{"formula": "reaction HF + Si(OH)3(OSiF(OH)2) → SiF2(OH)2 + Si(OH)4 in aqueous solution", "case": "undissociated molecules at 1 mol/L in pure water, no explicit solvent", "xc": "r²SCAN-D4/SMD//B3LYP-D4", "remark": "checked against only a few measurements; the continuum hydrates HF too weakly", "Gibbs energy of reaction at 25 °C [kJ/mol]": -29.9}
{"formula": "In2O3 (Ia-3) doped with fluorine to 9.5×10²⁰ cm⁻³ (2.08% of the oxygen sites)", "case": "periodic array of neutral dopants, at the undoped r2SCAN lattice, no spin-orbit coupling", "xc": "LAK on r²SCAN geometries", "remark": "not checked against measurements", "Fermi level above the conduction band edge (undoped host with as many electrons in jellium) [eV]": 1.174}
{"formula": "Σ9 (111)/(-1-15)[1-10] asymmetric tilt grain boundary in rock-salt TiC", "xc": "PBEsol + Landauer transport", "remark": "the same calculation in r2SCAN missed its lab check on pure metals' clean boundaries", "specific resistance [fΩ m²]": 19.7, "mean electron reflection probability (incident from the (111) grain) [%]": 86.7, "mean electron reflection probability (incident from the (-1-15) grain) [%]": 86.0, "Landauer conductance per area [×10¹⁵ S/m²]": 0.04375}
{"formula": "perovskite SrTiO3 with 1 Sn for Ti in 8 formula units", "case": "stress-free, space group R3", "xc": "r²SCAN+rVV10", "remark": "not checked against measurements", "largest displacement of O from its ideal site [Å]": 0.26}
{"formula": "MoO2I2 + SiH4 → MoO(SiH3)(OH)I2 (addition, gas phase)", "xc": "transition-state theory with Eckart tunneling on PW6B95-D3(BJ)//ωB97X-D3(BJ)", "remark": "not checked against measurements; may be far slower at low pressure", "log10 of the rate constant in cm³ molecule⁻¹ s⁻¹ (100 °C, high-pressure limit)": -36.1, "log10 of the rate constant in cm³ molecule⁻¹ s⁻¹ (200 °C, high-pressure limit)": -31.4, "log10 of the rate constant in cm³ molecule⁻¹ s⁻¹ (300 °C, high-pressure limit)": -28.2, "log10 of the rate constant in cm³ molecule⁻¹ s⁻¹ (400 °C, high-pressure limit)": -25.9}
{"formula": "surface-hydroxylated m-HfO2(-111) (2.3 OH_t and 2.3 OH_br per nm²)", "case": "C atom (bonded to 2 H and 2 C; one of 2 alike) of intact adsorbed BuNH2, coverage 0.76 per nm²", "xc": "HSE06 ΔSCF on r²SCAN+rVV10 geometries", "remark": "its lab check passed, but had no case like this", "core-level C 1s binding energy (from the vacuum level of the adsorbate-free surface, calibrated to one measured line) [eV]": 290.25}
{"formula": "SiH4 adsorbed on Si0.5Ge0.5(100) with OH on the Si and H on the Ge of each dimer, on alternate sides of the row", "case": "coverage 0.82 per nm², intact", "xc": "r²SCAN+rVV10", "remark": "one random arrangement of the alloy", "shortest nonbonded distance from adsorbate Si to surface O [Å]": 2.92, "largest change in Si-H bond length on adsorption [Å]": 0.016}
{"formula": "gaseous SiHFBr2", "case": "name: dibromofluorosilane", "xc": "ωB97M-V//ωB97X-D3(BJ)", "remark": "not checked against measurements", "adiabatic electron affinity [eV]": 0.66, "anion vertical detachment energy [eV]": 2.66}
{"formula": "a-InGaZnO4", "case": "O atom (bonded to 4 Zn; 2.98 Å from the defect) at an O vacancy holding one H (charge +1; as H on metal; the missing O was bonded to 3 In and 1 Zn; nearest metals In at 2.1 Å, In at 2.3 Å, In at 2.4 Å, Zn at 2.4 Å and Zn at 3.0 Å)", "xc": "LAK on r²SCAN geometries", "remark": "such values missed their lab check; a learned potential made the glass", "quadrupole coupling C_Q of ¹⁷O [MHz]": 3.34}
{"formula": "the aqueous cleavage of the Ge-Si bond of GeH(GeH3)(SiH3)-SiH3 (a cluster model of SiGe) by HF2⁻", "case": "3 further explicit waters, etchant at 1 mol/L, direct path with no adduct", "xc": "r²SCAN-D4/SMD//B3LYP-D4", "remark": "this method missed its lab check; ωB97M-V's barriers for Ge and SiGe are far above those from measured etch rates", "Gibbs energy barrier at 25 °C (largest rise from the reactants or any minimum reached first) [kJ/mol]": 167.8, "log10 of the Eyring rate per bond in s⁻¹ (25 °C, 1 mol/L of etchant)": -16.6}
{"formula": "amorphous WO3 with 4.1 OH per nm² (a model of tungsten's native oxide)", "case": "tetrakis(tert-butoxo)hafnium adsorbed, 1.46 nm² cell", "xc": "r²SCAN+rVV10", "remark": "one patch of a glass that a learned potential made", "shortest distance from the molecule's O to the surface's H [Å]": 1.60, "elongation of the molecule's most stretched Hf-O bond on adsorption [%]": 5, "net Bader charge of the adsorbed molecule [e]": 0.11}
{"formula": "diamond cubic Si", "sg": "Fd-3m", "case": "interstitial vanadium (V, which isn't a vacancy)", "xc": "r²SCAN with HSE06 band edges", "remark": "a lower state may be missing; less sure for a partly filled d or f shell; a charge may not be stable", "transition level above valence band (0/-1) [eV]": 1.13, "transition level below conduction band (0/-1) [eV]": 0.01}
{"formula": "dissociation of adsorbed CHOH into adsorbed CH and OH on the Si-terminated Mo5Si3(110) surface", "xc": "rev-vdW-DF2", "C-O distance in the transition state (breaking bond) [Å]": 1.80, "magnitude of the transition state's imaginary frequency (rigid slab) [cm-1]": 328, "net Bader charge on the adsorbate in the transition state [e]": -1.06, "zero-point correction to the forward barrier [eV]": -0.04}
{"formula": "α-AlF3(01-12) with one added AlF3 unit", "case": "reaction Al* + 3 F* + 3 HNMe2(g) → Al(NMe2)3(g) + 3 HF(g) at the added Al atom (originally bonded to 5 F), 1.92 nm² cell", "xc": "ωB97M-V//r²SCAN+rVV10", "remark": "r2SCAN+rVV10 missed its lab check on which materials etch", "overall reaction energy per atom removed [eV]": 6.40}
{"formula": "GaN", "case": "H(i)-In(Ga) complex, charge +1, Cs symmetry, local vibrational mode: the 2nd highest of 6, a bend or wag of H across its bond to N", "xc": "r2SCAN meta-GGA", "harmonic wavenumber [cm-1]": 915}
{"formula": "low-k organosilicate glass (SiCOH) with a 1:1 CH3:Si ratio (Si22C22O33H66 supercell)", "case": "one CO molecule, at one cell's lowest site, centred 2.07 Å from the nearest atom of the undisturbed glass, closest contact O to H 2.52 Å", "xc": "rev-vdW-DF2 on r²SCAN+rVV10 geometries", "remark": "not checked against measurements; the glass is a bond-switching model", "solution energy (from the free gas, negative if bound) [eV]": -0.19}
{"formula": "dissociative electron attachment to gas-phase BBr3(CO) yielding Br⁻ and BBr2(CO)", "xc": "ωB97M-V//ωB97X-D3(BJ)", "remark": "not checked against measurements", "thermochemical threshold energy at 0 K [eV]": -0.57}
{"formula": "amorphous Ga2O3", "case": "Ga atom (neighbours O at 1.87, 1.91, 1.91 and 2.01 Å; H at 1.72 Å; nearest metal Ga at 2.86 Å; 1.72 Å from the defect) at an O vacancy holding one H (charge -1; as H on metal; the missing O was bonded to 3 Ga; nearest metals Ga at 1.8 Å, Ga at 1.9 Å, Ga at 2.4 Å, Ga at 3.3 Å and Ga at 3.6 Å)", "xc": "r²SCAN ΔSCF", "remark": "not checked against measurements; a learned potential made the glass; metals trap two of the electrons, and in HSE06 such forms are almost never as stable as charge +1; without the cell's charged background, about 0.2 eV higher per unit of positive charge", "core-level Ga 2p binding-energy shift (relative to its element's mean in the defect-free film) [eV]": 0.39}
{"formula": "non-crystalline In–Ga–Zn oxide with [In]:[Ga]:[Zn] = 5:1:6", "case": "O atom (bonded to 2 In, 1 Ga and 1 Zn; 2.98 Å from the defect) at an O vacancy (charge +2; the missing O was bonded to 2 In and 2 Zn; nearest metals Zn at 1.9 Å, In at 2.2 Å, In at 2.3 Å, Zn at 2.6 Å and Ga at 3.2 Å)", "xc": "HSE06 on r²SCAN geometries", "remark": "such values missed their lab check; a learned potential made the glass", "quadrupole coupling C_Q of ¹⁷O [MHz]": 3.81}
{"formula": "alpha-quartz SiO2", "sg": "P3221", "case": "Mg(Si)-B(Si) complex, charge -2, spin 1/2, about C1 symmetry, nucleus: O with 1 B at 1.46 Å and 1 Si at 1.59 Å, 2.31 Å from the atom with the most spin", "xc": "PBEsol on HSE06 geometries", "isotropic ¹⁷O hyperfine coupling a [MHz]": -0.54, "axial ¹⁷O hyperfine coupling b (A∥ = a + 2b) [MHz]": -14.3, "quadrupole coupling eQVzz/h of ¹⁷O [MHz]": -5.33, "net spin on the atom (in its Voronoi cell) [electrons]": 0.085}
{"formula": "V_O containing one H in amorphous In_2Ga_1Zn_3O_x", "case": "mean over sites", "xc": "HISS + transition-state theory with r²SCAN prefactors", "remark": "a learned potential made the glass; not checked against measurements; in r2SCAN it would probably ionise first at some sites", "log10 of the lowest-barrier hop's rate per second (charge +1, from H on metal to a hydroxyl, at 100 °C)": -6.5, "log10 of the lowest-barrier hop's rate per second (charge +1, from H on metal to a hydroxyl, at 250 °C)": -0.9, "log10 of the lowest-barrier hop's rate per second (charge +1, from H on metal to a hydroxyl, at 400 °C)": 2.2}
{"formula": "the gas-phase protolysis HfF4 + HCOOH → Hf(HCOO)F3 + HF", "xc": "PW6B95-D3(BJ)//ωB97X-D3(BJ)", "remark": "the same calculation in ωB97M-V missed its lab check on activation energies; the saddle lies below the separated products", "activation enthalpy at 298 K (from separated reactants, singlet path) [kJ/mol]": -13.2}
{"formula": "Al2O3", "case": "O primary knock-on atom (PKA), corundum structure, bonded to 4 Al, 190-atom cell at 0 K, kicked along [-0.2 -0.8 1 -0.17], 61° from pointing at a bonded neighbour, on a line that passes 0.9 Å from the Al atom 3.1 Å ahead, one trajectory after a recoil of 24.8 eV", "xc": "r²SCAN molecular dynamics", "potential energy over the perfect crystal's (at 28.36 fs) [eV]": 17.31, "potential energy over the perfect crystal's (at 43.68 fs) [eV]": 19.66, "potential energy over the perfect crystal's (at 61.85 fs) [eV]": 19.29, "potential energy over the perfect crystal's (at 95.3 fs) [eV]": 17.43, "potential energy over the perfect crystal's (at 140.3 fs) [eV]": 16.71, "potential energy over the perfect crystal's (at 207.8 fs) [eV]": 15.74}
{"formula": "non-crystalline In–Ga–Zn oxide with [In]:[Ga]:[Zn] = 4:2:3", "case": "O atom (bonded to 2 In and 1 Zn; 3.08 Å from the defect) at interstitial H (charge -1; as H on metal; nearest metals In at 1.9 Å, Ga at 2.0 Å, Ga at 2.1 Å, Ga at 2.8 Å and Zn at 3.4 Å)", "xc": "HSE06 on r²SCAN geometries", "remark": "such values missed their lab check; a learned potential made the glass; usually not the lowest form at this charge", "quadrupole coupling C_Q of ¹⁷O [MHz]": 4.99}